Q: What does rev-vdW-DF2//r²SCAN+rVV10 give for tetrakis(dimethylamido)hafnium adsorbed on a full inhibitor layer of (dimethylamino)trimethylsilane (bound by SiMe3(NMe2) → SiC3H9* + C2H6N*; 1.1 per nm²) on Ru(0001), with a quarter layer of O in hcp hollows (2×2) (1.76 nm² cell) (remark: not checked against measurements)?
A: The energy of molecular adsorption, with negative values meaning bound is -0.85 eV.

Task: estimate the optB88-vdW//r²SCAN+rVV10 result for the reaction C4H12NSi* + NH3 → C4H14N2Si + H* at a full inhibitor layer of bis(dimethylamino)dimethylsilane (bound by SiMe2(NMe2)2 → SiC4H12N* + C2H6N*; 1.3 per nm²) on clean distorted cubic-phase TaN(100) (1.54 nm² cell) (remark: r2SCAN+rVV10 missed its lab check on layers' densities and losses; a structure isn't fully relaxed; its electronic state is in doubt; the ideal slab's distortion is peculiar to this cell).
Answer: reaction energy from the separated reactants to the separated products 1.38 eV

Task: estimate the transition-state theory on r²SCAN+rVV10 result for the reaction Hf(NMe2)4 → HfC8H24N4(H)* (in which the surface's O-H bond parts, with what it took from the surface in brackets; Hf(NMe2)4 = tetrakis(dimethylamido)hafnium) at a full inhibitor layer of 1-octanethiol (bound by OctSH + OH* → C8H17S* + H2O; 4.2 per nm²) on a-HfO2 with a surface OH coverage of 6.7 per nm² (1.19 nm² cell, gas at 10 Pa) (remark: not checked against measurements; from a constrained structure, not a true saddle; one patch of a glass that a learned potential made; the final products' energy is unknown; with estimated vibrations).
Answer: log10 of the net turnover frequency in s⁻¹ at 150 °C, neglecting competing reactions -43.1, log10 of the net turnover frequency in s⁻¹ at 250 °C, neglecting competing reactions -35.9 and log10 of the net turnover frequency in s⁻¹ at 350 °C, neglecting competing reactions -31.0

Task: estimate the rev-vdW-DF2//r²SCAN+rVV10 result for bis(cyclopentadienyl)dihydridomolybdenum adsorbed on a full inhibitor layer of aniline (bound by aniline → C6H6N* + ½ H2; 2.7 per nm²), less one molecule per cell, on clean (110) facet of W (1.48 nm² cell) (remark: not checked against measurements).
Answer: energy of molecular adsorption, with negative values meaning bound -1.49 eV

Q: What does transition-state theory on HSE06-D3(BJ)//r²SCAN+rVV10 give for the reaction O-H* + MoO2(acac)2 → O-MoO(OH)(acac)2* (MoO2(acac)2 = bis(acetylacetonato)dioxomolybdenum) on hydroxylated m-ZrO2(-111) with 4.5 bridging OH/nm² (1.33 nm² cell, gas at 10 Pa) (remark: r2SCAN+rVV10 missed its lab check on sticking probabilities; crowded by its periodic images; includes a rearrangement of the surface; other bonds change too; the product can fall back, so it assumes a further step that takes 1 s; with estimated vibrations)?
A: The log10 of the net turnover frequency in s⁻¹ at 150 °C, neglecting competing reactions is -4.6, the log10 of the net turnover frequency in s⁻¹ at 250 °C, neglecting competing reactions is -1.4, the log10 of the net turnover frequency in s⁻¹ at 350 °C, neglecting competing reactions is -1.1 and the log10 of the net turnover frequency in s⁻¹ at 450 °C, neglecting competing reactions is -3.3.

Q: What does transition-state theory on rev-vdW-DF2//r²SCAN+rVV10 give for the reaction O-H* + MoO2Cl2 → O-MoO2Cl* + HCl at a full inhibitor layer of (dimethylamino)dimethyl(3,3,3-trifluoropropyl)silane (bound by SiMe2(C2H4CF3)(NMe2) + H* → SiC5H10F3* + C2H7N; 2.1 per nm²), less one molecule per cell, on a-SiO2 with a surface OH coverage of 4.1 per nm² (1.45 nm² cell, gas at 10 Pa) (remark: not checked against measurements; one patch of a glass that a learned potential made; the slab has a lower form; with estimated vibrations)?
A: The log10 of the net turnover frequency in s⁻¹ at 250 °C, neglecting competing reactions is -3.6, the log10 of the net turnover frequency in s⁻¹ at 400 °C, neglecting competing reactions is -3.2 and the log10 of the net turnover frequency in s⁻¹ at 550 °C, neglecting competing reactions is -2.9.

Q: What does transition-state theory on optB88-vdW//r²SCAN+rVV10 give for H2O adsorbed on a full inhibitor layer of butanal (bound by butanal → C4H7O* + ½ H2; 5.6 per nm²) on pristine TiN(100) (1.78 nm² cell, gas at 10 Pa) (remark: r2SCAN+rVV10 missed its lab check on layers' densities and losses; includes a rearrangement of the surface)?
A: The common logarithm of the fraction of sites occupied by the intact molecule at equilibrium at 250 °C, disregarding reactions is -2.6.

Task: estimate the transition-state theory on rev-vdW-DF2//r²SCAN+rVV10 result for the reaction HfCl4 → HfCl3* + Cl* at a full inhibitor layer of butylamine (bound by BuNH2 → C4H10N* + ½ H2; 6.1 per nm²) on clean (111) facet of Cu (1.48 nm² cell, gas at 10 Pa) (remark: not checked against measurements; a product has no bond to the surface, and might desorb; an inhibitor lifts off the surface, over an unknown barrier; from a constrained structure, not a true saddle; includes a rearrangement of the surface; the inhibitors move aside, over an unknown barrier; the top may be a constrained point on the way into the layer; with estimated vibrations).
Answer: log10 of the net turnover frequency in s⁻¹ at 150 °C, neglecting competing reactions -10.3, log10 of the net turnover frequency in s⁻¹ at 250 °C, neglecting competing reactions -8.5 and log10 of the net turnover frequency in s⁻¹ at 350 °C, neglecting competing reactions -7.2

Task: estimate the transition-state theory on optB88-vdW//r²SCAN+rVV10 result for the reaction MoOCl3* + H2 → MoHCl3(OH)* on amorphous MoO3 with 4.1 OH per nm² (a model of molybdenum's native oxide), carrying the product of MoOCl4 → MoOCl3* + Cl* (1.46 nm² cell, gas at 10 Pa) (remark: not checked against measurements; one patch of a glass that a learned potential made; the precursor's own reaction is doubtful; with estimated vibrations).
Answer: log10 of the forward rate constant from the adsorbed state (s⁻¹) at 250 °C -12.9

Task: estimate the transition-state theory on HSE06-D3(BJ)//r²SCAN+rVV10 result for the reaction O-H* + WOCl4 → O-WOCl3* + HCl at a full inhibitor layer of aniline (bound by aniline + OH* → C6H6N* + H2O; 4.5 per nm²) on amorphous Al2O3 with 7.2 OH per nm² (1.11 nm² cell, gas at 10 Pa) (remark: not checked against measurements; from a constrained structure, not a true saddle; its electronic state is in doubt; one patch of a glass that a learned potential made; the slab has a lower form; with estimated vibrations).
Answer: log10 of the forward rate constant from the adsorbed state (s⁻¹) at 400 °C -16.2

Task: estimate the r²SCAN+rVV10 result for the reaction Si-H* + Ru(tmm)(CO)3 → Si-Ru(CO)3(tmm·H)* (Ru(tmm)(CO)3 = tricarbonyl(trimethylenemethane)ruthenium) on 4H-SiC(0001), with one H on each top Si atom (0.98 nm² cell) (remark: this method missed its lab check on barriers; on the hexagonally stacked one of this polytype's two terraces).
Answer: ETS − EIS, with the adsorbed state as initial state (IS) 2.13 eV and transition-state energy relative to the separated reactants 1.80 eV

Task: estimate the HSE06-D3(BJ)//r²SCAN+rVV10 result for the reaction MoH2(C5H5)* + H2 → MoH3* + CpH on amorphous Si3N4 with 4.3 NH2 and 4.3 NH per nm², carrying the product of N-H* + MoCp2H2 → N-MoH2(C5H5)* + CpH (1.16 nm² cell) (remark: not checked against measurements; its edge-sharing tetrahedra may be unusually reactive; one patch of a glass that a learned potential made; the slab has a lower form).
Answer: final-state energy with products adsorbed, relative to reactants at infinite separation 0.46 eV, reaction energy from the separated reactants to the separated products 2.75 eV, annealed-surface reaction energy, separated reactants to separated products 2.04 eV and reaction energy for desorption of the gaseous product 2.28 eV

Task: estimate the rev-vdW-DF2//r²SCAN+rVV10 result for the reaction C2H5S* → C2H4 + SH* at a full inhibitor layer of diethyl disulfide (bound by Et2S2 → 2 C2H5S*; 2.6 per nm²) on clean (110) facet of Mo (1.54 nm² cell) (remark: r2SCAN+rVV10 missed its lab check on layers' densities and losses; from a constrained structure, not a true saddle; the saddle may be that of another motion).
Answer: reaction barrier 0.92 eV

Task: estimate the HSE06-D3(BJ)//r²SCAN+rVV10 result for the reaction N-H* + Mo(PhEt)2 → N-Mo(PhEt)(PhEt·H)* (Mo(PhEt)2 = bis(ethylbenzene)molybdenum) on amorphous Si2N2O (1.7 NH2/nm², 3.4 OH/nm², 3.4 NH/nm²) (1.18 nm² cell) (remark: r2SCAN+rVV10 missed its lab check on barriers; a lower path may exist; crowded by its periodic images; its edge-sharing tetrahedra may be unusually reactive; one patch of a glass that a learned potential made; the slab has a lower form).
Answer: ETS − EIS, with the adsorbed state as initial state (IS) 2.57 eV and transition-state energy relative to the separated reactants 1.48 eV

Task: estimate the r²SCAN+rVV10 result for the reaction O-H* + Zr(NMe2)4 → O-Zr(NMe2)3* + HNMe2 (Zr(NMe2)4 = tetrakis(dimethylamido)zirconium) on disordered RuO2 layer on Ru(0001), with 3.8 OH per nm² (a model of ruthenium's native oxide) (1.57 nm² cell) (remark: this method missed its lab check on barriers; includes a change of the surface's moments; includes a rearrangement of the surface; one patch of a glass that a learned potential made).
Answer: ETS − EIS, with the adsorbed state as initial state (IS) 0.15 eV

Q: What does optB88-vdW//r²SCAN+rVV10 give for the reaction [C5H7O2]* + TiCl4 → Cl* + [C5H7O2]TiCl3* at a full inhibitor layer of acetylacetone (enol) (bound by Hacac + OH* → C5H7O2* + H2O; 2.0 per nm²), less one molecule per cell, on a-TiO2 with a surface OH coverage of 4.1 per nm² (1.46 nm² cell) (remark: not checked against measurements; one patch of a glass that a learned potential made)?
A: The final-state energy with products adsorbed, relative to reactants at infinite separation is -0.42 eV.

Task: estimate the optB88-vdW//r²SCAN+rVV10 result for the reaction Co(CO)3(NO) → O* + C3CoNO3* on clean (0001) facet of Co (0.84 nm² cell) (remark: not checked against measurements).
Answer: E(adsorbed products) − E(separated reactants), with the surface annealed -4.32 eV

Q: What does transition-state theory on optB88-vdW//r²SCAN+rVV10 (no better than guessing on published processes) give for the initial uptake of bis(ethylcyclopentadienyl)ruthenium with no inhibitor on adsorbate-free Cu(110) against model SiOCH (methylated a-SiO2, 2.8 Si-bound CH3 and 1.4 OH per square nanometre) (precursor at 10 Pa) (remark: r2SCAN+rVV10 missed its lab check on sticking probabilities; first steps on ideal surfaces, not a film's selectivity; one patch of a glass that a learned potential made; the slab may have a lower form; this approach missed its lab check on selectivity; uptake on Cu(110) may be too high; uptake on SiOCH may be too high)?
A: The log10(R_Cu(110)/R_SiOCH) for uptake at 250 °C is 11.8 and the log10(R_Cu(110)/R_SiOCH) for uptake at 350 °C is 9.2.